DFT results

Task: estimate the r²SCAN result for EuRbS2 in R-3m.
Answer: formation energy -1.83 eV per atom

Q: What does r²SCAN give for Nb9O21(PO4) in I-4?
A: The formation energy is -2.86 eV per atom.

Task: estimate the r²SCAN result for PbTlCdPd3 in P-6m2.
Answer: formation energy -0.27 eV per atom

Task: estimate the r2SCAN+rVV10 result for RbNaAl2Se4 in I422.
Answer: formation energy -1.23 eV per atom

Experiment gives H2MoO4 (P-1) a formation enthalpy of -1046 kJ/mol (white form).
Q: What does GGA-PBEsol give for MoO3·H2O in C2?
A: The formation energy is -1.58 eV per atom.

Task: estimate the rev-vdW-DF2 result for ZnCaAsI in P-3m1.
Answer: formation energy -1.04 eV per atom

Task: estimate the r2SCAN+rVV10 result for TlLiHPO3 in P31c.
Answer: formation energy -1.76 eV per atom

Task: estimate the r2SCAN+rVV10 result for Cd3K2GeP4 in Cm.
Answer: formation energy -0.32 eV per atom

Q: What does r²SCAN give for RuLaSiH in P4/nmm?
A: The formation energy is -0.86 eV per atom.

Q: What does r²SCAN give for HfBeF6 in C2/c?
A: The formation energy is -3.86 eV per atom.

Q: What does HSE give for RaBaSi in Pnma?
A: The formation energy is -0.27 eV per atom.

Task: estimate the r²SCAN result for RuTc2Ta2Zr in Cmmm.
Answer: formation energy -0.58 eV per atom